Calculated properties

1. substitutional gallium impurity at the amorphous-Ti0.50Si0.50-on-Si contact (sample 6, atomic plane 1, Si site 3, first shell of 4 Ti and 2 Si): HSE06 + spin-orbit coupling segregation energy from the bulk -1.17 eV, shift of the electron barrier 0.064 eV
2. substitutional B on the Ge site coordinated by 5 Ti and 1 Ge (site 1) in an amorphous Ti0.50(Si,Ge)0.50 contact layer on Si0.5Ge0.5 (sample 13): r²SCAN (VASP, relaxed, k points: 4) segregation energy from the bulk -0.03 eV, shift of the electron barrier 0.181 eV, volume added by the dopant 1.66 Å³
3. As for Si in plane 1 (site 2, with 2 Ti and 2 Si as neighbours) at a contact of amorphous Ti0.50Si0.50 on Si, sample 10: HSE06 + spin-orbit coupling segregation energy from the bulk -1.16 eV, shift of the electron barrier -0.068 eV
4. P substituting for Si in the amorphous Ti0.50(Si,Ge)0.50 contact film on Si0.5Ge0.5 (site 19 with 7 Ti, 1 Ge and 1 Si neighbors, wide sample 3): HSE06 (VASP, unrelaxed) segregation energy from the bulk -1.00 eV, shift of the electron barrier -0.002 eV